Crystal & Space group & Theory & Formation energy [eV per atom] \\
\hline
Bi$_8$Se & P2$_1$/m & r2SCAN+rVV10 & -0.03 \\
LiTlBaMgCrO$_4$(PO$_4$)$_2$ & P$\bar{3}$ & r2SCAN+rVV10 & -2.37 \\
Ti$_2$VCrSi$_8$ & P3$_2$21 & r2SCAN & -0.41 \\
CoSnTe & Pbca & r2SCAN & -0.08 \\
Tl2Ag7Zn16Al7Te32 & Cm & r2SCAN & -0.46 \\
CsAgZrTe$_2$S & Cmcm & r2SCAN+rVV10 & -1.05 \\
CaLaPd6 & P4/mmm & BEEF-vdW & -0.69 \\
ThZnAsN & R$\bar{3}$m & r2SCAN+rVV10 & -1.33 \\